DFT results

gaseous SiH2(AsH3)⁺, doublet, rearranged, cation of: (arsine)dihydridosilicon
functional: ωB97X-D3(BJ)
smallest Si–H separation: 1.469 Å
distance between Si and As: 2.400 Å

gaseous SiH2(thf), name: dihydrido(tetrahydrofuran)silicon
functional: ωB97X-D3(BJ)
shortest center-to-ligand Si-H distance: 1.523 Å
maximum Si–H distance (central atom to ligand): 1.533 Å
distance between Si and O: 1.956 Å
angle between two Si–H bonds: 94 degrees
θ$_{min}$(H–Si–O): 89 degrees
largest ∠H–Si–O: 90 degrees

gaseous SiH3(CF3)⁻, doublet, anion of: (trifluoromethyl)silane
functional: ωB97X-D3(BJ)
remark: the ion is at best metastable
shortest center-to-ligand Si-H distance: 1.509 Å
maximum Si–H distance (central atom to ligand): 1.586 Å
distance between Si and C: 2.068 Å
θ$_{min}$(C–Si–H): 91 degrees
largest ∠C–Si–H: 167 degrees
θ$_{min}$(H–Si–H): 97 degrees

gaseous SiH3(OPh)⁻, doublet, anion of: (phenoxy)silane
functional: ωB97X-D3(BJ)
remark: the ion is at best metastable
shortest center-to-ligand Si-H distance: 1.510 Å
maximum Si–H distance (central atom to ligand): 1.578 Å
distance between Si and O: 1.882 Å
θ$_{min}$(H–Si–H): 96 degrees
widest angle at silicon between two Si–H bonds: 108 degrees
θ$_{min}$(H–Si–O): 89 degrees

gaseous SiH3(dmp)⁺, doublet, rearranged, cation of: (3-dimethylaminopropyl)silane
functional: ωB97X-D3(BJ)
smallest Si–H separation: 1.482 Å
smallest Si–C separation: 1.889 Å
distance between Si and N: 3.419 Å

gaseous SiH2(OMe), name: dihydrido(methoxo)silicon
functional: ωB97X-D3(BJ)
shortest center-to-ligand Si-H distance: 1.487 Å
maximum Si–H distance (central atom to ligand): 1.497 Å
distance between Si and O: 1.647 Å
angle between two Si–H bonds: 111 degrees
θ$_{min}$(H–Si–O): 106 degrees
largest ∠H–Si–O: 110 degrees